DFT results

compound; theory; remark; result
amorphous tantalum hafnium niobium oxide (Ta0.47Hf0.37Nb0.16O2.315); r2SCAN+rVV10; a learned potential made the glass; "density 7.595 g/cm³; elastic modulus 102 GPa; average cation coordination number 5.94; avg. bond length 2.021 angstrom; formation energy -3.23 eV/atom"
amorphous W-B-Co alloy (29 at.% B and 13 at.% Co, balance W); r2SCAN meta-GGA; a learned potential made the glass; "density 15.66 g/cm³; mean coordination number 11.7; avg. bond length 2.603 angstrom; formation energy 0.0990 eV/atom"